Calculated properties

Q: What does HSE give for WTiRh6 [P-6m2] (remark: doubtful: it includes the strain energy of another functional's geometry)?
A: The enthalpy of formation is -0.58 eV atom⁻¹.

Task: estimate the r²SCAN result for AgAuCaSr [Amm2, orthorhombic].
Answer: electrical resistivity at 300 K 17.1 μΩ-cm

Q: What does vdW-DF-cx give for GaInS$_2$ [I4/mcm, tetragonal]?
A: The volume per atom is 22.4 Å³/atom.

Task: estimate the mBEEF result for Al$_2$Ga$_3$N$_5$ [I$\bar{4}$m2, tetragonal].
Answer: volume per atom 10.9 Å³/atom

Task: estimate the MACE-MPA-0 (machine-learned potential) result for Au6LiAg [Cmmm] (-0.75% uniaxial strain along [010]).
Answer: minimum optical phonon frequency ω$_{min}$ at the Γ point (imaginary modes negative) 45.48 cm^-1

Task: estimate the HSE result for Mg2Cd4TeSSe4 [C2/m, #12] ((001) plane strained biaxially by -2.25%).
Answer: computed minimum vertical band gap 0.492 eV, strain energy 8.933 meV per atom and mean biaxial stress (tension positive) -2.893 GPa

Q: What does SCAN give for CsZnP [P63/mmc]?
A: The computed VBM–CBM gap is 0.64 eV.

Q: What does GGA-PBEsol give for MgVGe [P4/nmm] (at 2 GPa)?
A: The N(E) within ~0.2 eV of E$_F$ is 0.519 states/eV per atom.

Q: What does mBEEF give for RhLa$_2$Ca$_2$ [P4/mmm, tetragonal]?
A: The N(E) within ~0.2 eV of E$_F$ is 0.919 states/eV per atom.

Q: What does r²SCAN give for Lu2ZnTiO6 [R-3]?
A: The low-frequency dielectric constant is 33.2.

Task: estimate the GGA-PBEsol result for HgZn3S3Te [R3m] (-1.6% uniaxial strain along [1-100]) (remark: doubtful: the cells may differ in a second way, such as a distortion that only some of them made, so their differences needn't come from the stated change).
Answer: strain energy -0.544 meV per atom and uniaxial stress (tension positive) -0.208 GPa

Task: estimate the GGA-PBEsol result for Mg$_4$Rb$_2$KCsAs$_4$ [I4mm, tetragonal].
Answer: elastic tensor component C$_{13}$ 13.96 GPa, elastic tensor component C$_{33}$ 29.93 GPa, elastic tensor component C$_{44}$ 12.20 GPa, ν$_{VRH}$ 0.217, longitudinal wave velocity of the polycrystalline aggregate 3.607 km s⁻¹ and polycrystalline transverse sound velocity 2.168 km s⁻¹